First-principles data

VMnP(20$\bar{2}$1) slab (P$\bar{6}$2m, No. 189) | r2SCAN+rVV10 | surface energy 2.09 J/m2
Ra$_3$GaN$_3$(0001) slab (P6$_3$/m, No. 176) | DFT-r2SCAN | surface energy 0.40 J/m2
BeS(10$\bar{1}$) slab (Cc, No. 9) | DFT-r2SCAN | surface energy 0.76 J/m2
Ca3Mg5F16 (C2/c), (110) surface | r2SCAN+rVV10 | surface energy 0.98 J/m2
AcC$_9$(0001) slab (P$\bar{3}$m1, No. 164) | r2SCAN+D4 | surface energy 0.22 J/m2
Hf$_7$Zr$_8$WO$_{32}$(001) slab (I$\bar{4}$2m, No. 121) | DFT-r2SCAN | surface energy 1.41 J/m2
HfGa$_2$Al(001) slab (I$\bar{4}$m2, No. 119) | DFT-r2SCAN | surface energy 1.72 J/m2
L12 MgPt$_3$(111) slab | DFT-r2SCAN | surface energy 1.60 J/m2